DFT results

When a single H_Si defect 4.5 Å beneath the Si-terminated IrSi(011) surface (axes b < a < c, H sits at the side of the vacancy, whose formation is included) is calculated with RPBE on rescaled rev-vdW-DF2 geometries (remark: the same calculation in rev-vdW-DF2 missed its lab check on pure metals; a whole plane shifted sideways, so it may depend on the slab's size), the E_f(H_Si) with μ_H = ½ E(H2, g) and μ_Si from bulk Si is 2.80 eV.

When a single molybdenum atom in place of Ti in the top plane of the Si/Ti-terminated C54 TiSi2 (131) surface (axes a < b < c) is calculated with RPBE on rescaled rev-vdW-DF2 geometries (remark: the same calculation in rev-vdW-DF2 missed its lab check on pure metals), the substitution energy E_sub (Mo on the Ti site, elemental solid reference states) is 0.54 eV and the E_seg (vs. equivalent site 4.6 Å deep, negative when this site is preferred) is 0.41 eV.

When Br in place of one Al atom 2.9 Å below the Al-terminated NiAl(100) surface is calculated with BEEF-vdW on rescaled rev-vdW-DF2 geometries (remark: the same calculation in rev-vdW-DF2 missed its lab check on pure metals; the clean slab may be magnetic; run without spin, though it may be magnetic), the substitution energy of Br for Al (Br referenced to gas-phase HBr minus ½ H2, Al to solid Al) is 4.32 eV.

We ran RPBE on rescaled rev-vdW-DF2 geometries on the Ir_Si defect 0.6 Å beneath the Co/Si-terminated (100) surface of CoSi (remark: the same calculation in rev-vdW-DF2 missed its lab check on pure metals; the clean slab may be magnetic) and found that its substitution energy E_sub (Ir on the Si site, elemental solid reference states) is 1.76 eV.

We ran RPBE on rescaled rev-vdW-DF2 geometries on a single Sn impurity on a subsurface Ni site 1.7 Å deep in ferromagnetic Ni(100) (remark: the same calculation in rev-vdW-DF2 missed its lab check on pure metals) and found that its substitution energy E_sub, Sn on Ni site, μ_Sn = μ(α-Sn), μ_Ni = μ(ferromagnetic bulk Ni) is 0.05 eV and its E_seg (vs. equivalent site 5.2 Å deep, negative when this site is preferred) is 0.10 eV.

When substitutional Pd at a top-layer Si site of the Si-terminated NiSi2(111) surface is calculated with rev-vdW-DF2 (remark: this method missed its lab check on pure metals), the substitution energy E_sub (Pd on the Si site, elemental solid reference states) is 0.51 eV and the E_seg (vs. equivalent site 4.6 Å deep, negative when this site is preferred) is 1.11 eV.

When Nb in place of one Al atom 2.4 Å below the Al(111) surface is calculated with r²SCAN+rVV10 on rescaled rev-vdW-DF2 geometries (remark: the same calculation in rev-vdW-DF2 missed its lab check on pure metals), the substitution energy E_sub (Nb on the Al site, elemental solid reference states) is -0.90 eV and the E_seg (vs. equivalent site 4.7 Å deep, negative when this site is preferred) is 0.37 eV.

We ran r²SCAN+rVV10 on rescaled rev-vdW-DF2 geometries on the Cu(111) slab with a single Sc-for-Cu substitution at 2.1 Å depth (remark: the same calculation in rev-vdW-DF2 missed its lab check on pure metals) and found that its substitution energy E_sub (Sc on the Cu site, elemental solid reference states) is -0.13 eV and its E_seg (vs. equivalent site 4.1 Å deep, negative when this site is preferred) is -0.13 eV.

We ran rev-vdW-DF2 on Nb in place of one Al atom 4.2 Å below the Al/Ru-terminated RuAl(110) surface (remark: this method missed its lab check on pure metals) and found that its substitution energy E_sub (Nb on the Al site, elemental solid reference states) is -0.18 eV.

When substitutional niobium on an titanium site in a-Ti47N33O20 (mean over sites) is calculated with RPBE on r²SCAN geometries (remark: not checked against measurements; a learned potential made the glass), the substitution energy relative to bulk Nb and bulk Ti is 1.14 eV.

When the hexagonal MoSi2(10-11) surface (Si-terminated) containing one Rh-on-Mo point defect at a depth of 2.4 Å is calculated with RPBE on rescaled rev-vdW-DF2 geometries (remark: the same calculation in rev-vdW-DF2 missed its lab check on pure metals), the substitution energy E_sub (Rh on the Mo site, elemental solid reference states) is -0.27 eV and the E_seg (vs. equivalent site 4.6 Å deep, negative when this site is preferred) is -0.60 eV.

We ran RPBE on r²SCAN geometries on substitutional hafnium on an zirconium site in a-Ru50Zr50 (mean over sites) (remark: not checked against measurements; a learned potential made the glass; only 1 site gave a value) and found that its substitution energy relative to bulk Hf and bulk Zr is -0.05 eV.